First-principles data

AuBr (P42/ncm) was studied in r2SCAN+D3(BJ) (remark: doubtful: it includes the strain energy of another functional's geometry), where its structural energy difference relative to the I41/amd form equals -18.94 meV atom⁻¹. Within PET-OMat-S (machine-learned potential), cubic Co1 Fe1 (Pm-3m) is found to have a structural energy difference relative to the I41/amd form of -102.5 meV atom⁻¹. monoclinic copper thiochromite (C2/m) was studied in SevenNet-0 (machine-learned potential) (remark: not the ground state), where its structural energy difference relative to the I41/amd form equals 121.6 meV atom⁻¹. magnesium scandium sulfide thiospinel (initial space group Fd-3m) was studied in DFT-PBEsol, where its structural energy difference relative to the I41/amd form equals 0.110 meV atom⁻¹. Within PET-MAD-S 1.6+D3(BJ) (machine-learned potential), beta-copper(I) chloride is found to have a structural energy difference relative to the I41/amd form of -18.31 meV atom⁻¹. Within r2SCAN+SOC, cubic Pb1 Th1 (Pm-3m) (remark: doubtful: it includes the strain energy of another functional's geometry) is found to have a structural energy difference relative to the I41/amd form of 42.47 meV atom⁻¹. orthorhombic water (C2221) was studied in rev-vdW-DF2, where its structural energy difference relative to the I41/amd form equals 16.89 meV atom⁻¹. Within DFT-PBEsol, tetragonal sodium lanthanum sulfide (I41/amd) (relaxed from Fdd2) is found to have a structural energy difference relative to the I41/amd form of 0.07 meV atom⁻¹.